When Ge on Si's site next to interstitial Si in diamond cubic Si (space group Fd-3m) (charge 0, Cs symmetry) is calculated with HSE06 at r²SCAN's lattice, the d_min(Si–Si) at the defect (cell of 64 lattice sites, single k-point) is 2.305 angstrom.
When a surface Si atom (bonded to Si and 4 Ti, and to Al of the adsorbate; 0.2 Å below the adsorbate-free surface's top heavy atom) beside reacted AlCl3 (inserted into a surface bond) on bare, unpassivated (001) surface of the C54 polymorph of TiSi2 (at a coverage of 0.64/nm²) is calculated with r²SCAN+rVV10 (remark: the thin slab distorts; the surface is metastable, as it has a lower form; other products may be lower), the silicon–silicon bond length is 2.36 angstrom, the Si-Ti bond length (min) is 2.57 angstrom, the Si-Ti bond length (max) is 2.86 angstrom and the interatomic distance of the Si-Al bond (substrate to adsorbate) is 2.65 angstrom.